Simulation summary

We ran DFT (PBEsol) on Ti5Ge3 (P63/mcm) (+1% biaxial strain in the (0001) plane) and found that its density of electronic states g(E) within roughly 0.4 eV on either side of the Fermi level is 0.729 states/eV per atom, its total energy per atom referenced to zero strain is 2.735 meV per atom and its mean in-plane stress σ∥ (positive = tensile) is 3.595 GPa.
We ran r²SCAN+D3(BJ) on C14 SrMg₂ (No. 194) and found that its density of electronic states g(E) within roughly 0.4 eV on either side of the Fermi level is 0.671 states/eV per atom.
When MgAl₃B₈ (No. 69) is calculated with optB88-vdW, the density of electronic states g(E) within roughly 0.4 eV on either side of the Fermi level is 0.107 states/eV per atom.
When PtNi6 (R-3m) (spins ferromagnetic) is calculated with optB88-vdW, the density of electronic states g(E) within roughly 0.4 eV on either side of the Fermi level is 1.550 states/eV per atom, the electron spin polarization in an energy window around EF is -65.26 % and the highest spin moment of any atom is 0.681 μ_B.
When polydymite (Ni₃S₄) (+1.5% uniaxial strain along [111]) is calculated with r2SCAN meta-GGA, the density of electronic states g(E) within roughly 0.4 eV on either side of the Fermi level is 0.585 states/eV per atom, the total energy per atom referenced to zero strain is 1.423 meV per atom and the σ (uniaxial, tension positive) is 2.088 GPa.
When Re₂MoO₉ (No. 123) (+2.4% biaxial strain in the (001) plane) is calculated with r2SCAN meta-GGA, the density of electronic states g(E) within roughly 0.4 eV on either side of the Fermi level is 0.180 states/eV per atom.
When ZrNbCN (No. 123) (P4/mmm order with 67% unlike pairs) is calculated with optB88-vdW, the density of electronic states g(E) within roughly 0.4 eV on either side of the Fermi level is 0.376 states/eV per atom.
We ran DFT (PBEsol) on NiZn₅O₆ (No. 156) (+2% biaxial strain in the (0001) plane, other dimensions held) and found that its density of electronic states g(E) within roughly 0.4 eV on either side of the Fermi level is 0.176 states/eV per atom, its electron spin polarization in an energy window around EF is -76.59 %, its highest spin moment of any atom is 1.537 μ_B, its total energy per atom referenced to zero strain is 8.445 meV per atom and its mean in-plane stress σ∥ (positive = tensile) is 5.932 GPa.
We ran DFT-LDA on MnFePtNi (Pmm2) (-1% biaxial strain in the (001) plane) and found that its density of electronic states g(E) within roughly 0.4 eV on either side of the Fermi level is 1.078 states/eV per atom and its highest spin moment of any atom is 3.292 μ_B.
We ran r2SCAN meta-GGA on MgNi₂P (No. 62) (+1% uniaxial strain along [001]) and found that its density of electronic states g(E) within roughly 0.4 eV on either side of the Fermi level is 0.360 states/eV per atom.
We ran DFT (PBEsol) on TaNbVN₃ (No. 156) (at 6 GPa) and found that its density of electronic states g(E) within roughly 0.4 eV on either side of the Fermi level is 0.298 states/eV per atom.
We ran DFT (PBEsol) on Ta₄Ti₃C₇ (No. 8) (-2% biaxial strain in the (001) plane) and found that its density of electronic states g(E) within roughly 0.4 eV on either side of the Fermi level is 0.290 states/eV per atom and its mean in-plane stress σ∥ (positive = tensile) is -14.20 GPa.
When CoWP (Pnma) is calculated with DFT (PBE), the density of electronic states g(E) within roughly 0.4 eV on either side of the Fermi level is 0.638 states/eV per atom.
When PbGe₅C₂ (No. 156) (at 1.5 GPa) is calculated with DFT-LDA, the density of electronic states g(E) within roughly 0.4 eV on either side of the Fermi level is 0.198 states/eV per atom.
When HfZr₅N₆ (No. 10) is calculated with optB86b-vdW, the density of electronic states g(E) within roughly 0.4 eV on either side of the Fermi level is 0.317 states/eV per atom.
We ran DFT (PBE) on CoAgRu₂ (No. 191) and found that its density of electronic states g(E) within roughly 0.4 eV on either side of the Fermi level is 1.418 states/eV per atom, its electron spin polarization in an energy window around EF is -17.01 % and its highest spin moment of any atom is 2.173 μ_B.